| crystal | space group | system | functional | remark | result |
|---|---|---|---|---|---|
| ZnInGaZrN4 | Pm | - | DFT (PBEsol) | - | bulk modulus 149 GPa |
| SnGe<sub>3</sub>Si<sub>6</sub> | I-4m2, tetragonal | ε_[110] = -1%, uniaxial | GFN1-xTB (tight binding) | - | lowest optical phonon frequency at Γ (imaginary shown as negative) 41.02 cm⁻¹ |
| MgZnO<sub>2</sub> | R-3m, rhombohedral | ε_[0001] = +1.6%, uniaxial | r2SCAN meta-GGA | - | a-axis lattice constant 2.986 Å; c 29.82 Å; crystal density 5.266 g/cm^3; mean NN distance 2.116 Å; minimum distance from Mg to its nearest neighbors 2.099 Å; longest Mg–X distance (X = first-shell neighbor) 2.115 Å |
| InGa4As2P3 | R3m | on the lattice of InAl4As2P3 | r2SCAN meta-GGA | without LO-TO splitting | highest-frequency Γ mode without LO–TO splitting 375 cm⁻¹ |
| PbSc<sub>2</sub>HfO<sub>6</sub> | R3, rhombohedral | - | vdW-DF3-opt2 | - | calculated band gap E<sub>g</sub> 3.14 eV |
| Cs<sub>2</sub>Hg<sub>3</sub>Sn<sub>2</sub>S<sub>8</sub> | P-1, triclinic | - | DFT (PBEsol) | - | cell volume per atom 29.0 Å3/atom |
| HfSnTiSe<sub>6</sub> | Cm, monoclinic | - | HSE06+D3(BJ) | - | cell volume per atom 23.7 Å3/atom |
| Ti<sub>3</sub>HfIn<sub>2</sub> | P4/mmm, tetragonal | - | HSE06 hybrid DFT | - | calculated band gap E<sub>g</sub> 0.00 eV |